Hf5TiS6 [P-62m, no. 189], biaxially strained by +2% in the (0001) plane, cell otherwise fixed / hybrid DFT (HSE06) / calculated Eg 0.00 eV
ordered In0.5Ga0.5Sb0.25As0.75 [Cm, no. 8] / DFT (r2SCAN) / avg. distance from Ga to its 4 NNs 2.522 Å
ordered CuIn0.5Ga0.5Te2 [I-4, no. 82], pressure: 8 GPa / MS0 / atomic volume 25.2 Å³ per atom
tetragonal strontium tin oxide [I4/mcm, no. 140] / DFT-PBEsol / mean clamped-ion dielectric constant 4.420 / zero-frequency electronic refractive index (directional average) 2.103 / extraordinary minus ordinary refractive index 0.018
RbCdClBr2 [P21/m, no. 11], (001) biaxial strain, ε = -0.75% / PET-OMAD-S (machine-learned potential) / atomic volume 31.5 Å³ per atom
BaMg2As2O8 [R-3] / DFT-PBEsol / atomic volume 12.9 Å³ per atom
Ca3Cd2Cu2As4 [P-3m1] / DFT-PBEsol (remark: doubtful: the gap is so narrow that the bands may be inverted) / CBM effective mass 0.80 m₀
ordered Al0.6Ga0.4Sb0.4As0.6 [Cm, no. 8] / HISS / atomic volume 24.9 Å³ per atom
VNi5 [P-62m, no. 189] / DFT (r2SCAN) / mass density 8.909 g/cm^3 / average nearest-neighbor distance 2.457 Å / length of lattice vector a 4.304 Å / lattice parameter c 4.001 Å / ⟨dNN⟩ (V site, 12-fold coordination) 2.482 Å
Mg4IrRhGe2 [P-6m2] / r2SCAN-L / average DOS within approximately ±0.2 eV of the Fermi level 0.319 states/eV per atom
La4Se3SCl4 [Pm, no. 6], biaxially strained by +2.4% in the (001) plane, cell otherwise fixed / DFT-PBEsol (remark: doubtful) / ε(0) 23.1
indium(II) oxide [I4/mmm, no. 139], (001) biaxial strain, ε = +1% / hybrid DFT (HSE06) / calculated Eg 1.46 eV
In2SbS [P4/mmm, no. 123] / DFT (r2SCAN) (remark: doubtful) / average electron speed at the Fermi level 9.487 10⁵ m/s
Li2ZnSiS4 [I-42m] / vdW-DF2 / formation enthalpy -1.20 eV/atom
K4H2ClBr [P2/m, no. 10], pressure: 4 GPa / hybrid DFT (HSE06) / calculated Eg 5.21 eV
cubic perovskite cesium metatantalate / hybrid DFT (HSE06) / calculated Eg 3.07 eV